With r2SCAN, we obtain for TaAl5 in P6322, hexagonal an interband ε2 (3 eV) of 27 and an interband ε2 (5 eV) of 13.
Calculations on Ca8Pd2Sn in C2/m, monoclinic with r2SCAN yield a shear modulus of 8.9 GPa, a Young's modulus of 24.5 GPa, a Poisson ratio of 0.37, a density of 3.16 g/cm³, a hydrostatic bulk modulus of 30.7 GPa and a universal anisotropy index of 16.
Calculations on Ca2SbS in R-3m, rhombohedral with r2SCAN+rVV10 yield a field gradient Vzz (Ca) of -0.74 ×10²¹ V/m², a field gradient's asymmetry (Ca) of 0.00, a quadrupole coupling size (Ca) of 0.734 MHz, a highest NQR line (Ca) of 0.157 MHz, a field gradient Vzz (Sb) of -29.7 ×10²¹ V/m² and a field gradient's asymmetry (Sb) of 0.00.
Calculations on Ca2RhCuSn4 in Amm2, orthorhombic with r2SCAN yield a permittivity at 633 nm (ε1) of 1.3 and a permittivity at 633 nm (ε2) of 16.